Computed values

Formula & Method & Result \\
\hline
cubic PbS(110)/monoclinic Al2Ge2O7(11-1) interface & r2SCAN+rVV10 with HSE06 band edges & valence band offset of PbS with respect to Al2Ge2O7 3.75 eV; conduction band offset of PbS with respect to Al2Ge2O7 -1.46 eV \\
P213 FeSi(100) on P-3m1 Hf2N2S(0001) & r2SCAN+rVV10 with HSE06 band edges & valence band offset of FeSi with respect to Hf2N2S 0.444 eV; conduction band offset of FeSi with respect to Hf2N2S 0.150 eV \\
cubic ZnGa2O4(111)/monoclinic InGa3N4(010) [wurtzite (11-20)] interface & r2SCAN+rVV10 with HSE06 band edges & valence band offset of ZnGa2O4 with respect to InGa3N4 -1.29 eV; conduction band offset of ZnGa2O4 with respect to InGa3N4 0.945 eV \\
cubic AlSb(110)/cubic SrO(100) interface & r2SCAN+rVV10 with HSE06 band edges & valence band offset of AlSb with respect to SrO 2.90 eV; conduction band offset of AlSb with respect to SrO -0.323 eV \\